Computed values

Task: estimate the HSE06 result for Si3PON5 (space group P21, No. 4).
Answer: calculated band gap E_g 6.3 eV

Q: What does HSE06 give for CuAu-ordered CuGaSe2?
A: The net magnetic moment μ is 0.0 μ_B/atom.

Task: estimate the r²SCAN+rVV10 result for Rb2AgGaAs2 (space group Ibam, No. 72).
Answer: net magnetic moment μ 0.0 μ_B/atom

Q: What does r²SCAN+U give for Ni5O6 (space group C2/m, No. 12)?
A: The ρ_calc is 6.12 g/cc and the total density of states (TDOS) at E_F is 0.289 per eV per atom.